First-principles data

Calculations on Zn5Cu4Ag [P4/mmm] with HSE06 yield a density of states within about 0.2 eV of the Fermi level of 0.212 states/eV per atom.
With r2SCAN+SOC, we obtain for the (110) ZnZr4Hf surface [P4/mmm] (4.4 Å film) a density of states within about 0.2 eV of the Fermi level of 1.270 states/eV per atom.
With optB88-vdW, we obtain for the (010) CoFe4 surface [Fmmm] (4.0 Å film) a density of states within about 0.2 eV of the Fermi level of 1.043 states/eV per atom and a largest spin moment on one atom of 2.685 μB.
Calculations on the (10-10) Y3PS2 surface [P-3m1] (13.5 Å film) with r2SCAN yield a density of states within about 0.2 eV of the Fermi level of 0.365 states/eV per atom.
Calculations on PdCo2Fe3 [P4/mmm] with PBEsol yield a density of states within about 0.2 eV of the Fermi level of 0.688 states/eV per atom, a spin polarisation near the Fermi level of -56.54 %, a shear modulus (Hill average) of 91.29 GPa, a Young's modulus (Hill average) of 238.7 GPa, an elastic constant C11 of 311.4 GPa and an elastic constant C12 of 119.9 GPa.
With LDA, we obtain for the (100) TiCeGe surface [P4/nmm] (10.0 Å film) a density of states within about 0.2 eV of the Fermi level of 3.499 states/eV per atom and a largest spin moment on one atom of 0.012 μB.
Calculations on Ag4Cu [C2/c] with LDA yield a density of states within about 0.2 eV of the Fermi level of 0.257 states/eV per atom.
Calculations on the (001) NiBa2O4 surface [I4/mmm] (19.3 Å film) with HISS (remark: doubtful: the average over energy may be far from the value at the Fermi level itself, and can even change the other way) yield a density of states within about 0.2 eV of the Fermi level of 0.193 states/eV per atom.